[r2SCAN+rVV10] Fe6Si6Y [P6/mmm, #191], (10-11) face, t_film = 11.1 Å: work function = 4.73 eV
[HSE06] NZnZr3 [Cmcm, #63], (110) face, t_film = 9.5 Å (remark: doubtful: it includes the strain energy of another functional's geometry): surface energy = 2.16 J/m²